Computed values

r2SCAN gives zircon-type thorium germanate a formation energy per atom of -3.0 eV/atom.

r2SCAN predicts that orthorhombic As1 Ca1 P1 Sr1 Zn1 (space group Cmc2₁) has a formation energy per atom of -1.2 eV/atom.

r2SCAN+rVV10 gives orthorhombic Mn1 O1 Se1 (space group Pnma) a formation energy per atom of -1.3 eV/atom.

r2SCAN+rVV10 gives rhombohedral As1 Hg1 P1 (space group R3m) a formation energy per atom of 0.1 eV/atom.

r2SCAN predicts that Tm(SeO3)F (space group P21/c) has a formation energy per atom of -2.6 eV/atom.

r2SCAN predicts that LiNb3O8 (space group C2/c) has a formation energy per atom of -2.9 eV/atom.

r2SCAN predicts that BaCu2SnS4 (space group P3121) has a formation energy per atom of -1.0 eV/atom.

r2SCAN predicts that monoclinic Ca1 F5 Rh1 (space group C2/c) has a formation energy per atom of -2.8 eV/atom.

r2SCAN+rVV10 gives monoclinic Ag1 As3 Sn2 (space group Cc) a formation energy per atom of 0.0 eV/atom.

r2SCAN predicts that SrIr2As2 (space group I4/mmm) has a formation energy per atom of -0.7 eV/atom.

r2SCAN predicts that monoclinic lithium tetrachloroaluminate (space group P2₁/c) has a formation energy per atom of -1.9 eV/atom.

r2SCAN predicts that rhombohedral B6 O18 Rh1 Sr6 Y1 (space group R3̄) has a formation energy per atom of -3.0 eV/atom.